Calculated properties

Formula; Space group; Case; Method; Remark; Result
rhombohedral Zr₂VAl₃; No. 166; neutral vanadium vacancy (Vac_V), 24-atom supercell; HSE; -; electronic DOS in a window of about ±0.4 eV centered on the Fermi energy 0.580 states/eV per atom
cubic Cr₂Ir; No. 227; neutral O interstitial (Oᵢ), 24-atom supercell; HSE; -; electronic DOS in a window of about ±0.4 eV centered on the Fermi energy 0.420 states/eV per atom
Ta2Sn2S7Se; P3m1; As substituting for S (site 1 of 7), 1 in 28; HSEsol; -; electronic DOS in a window of about ±0.4 eV centered on the Fermi energy 0.276 states/eV per atom
PtTa2Se6; -; Mo substituting for Ta in a sheet, 1 in 6; GGA-PBEsol; doubtful; work function 4.84 eV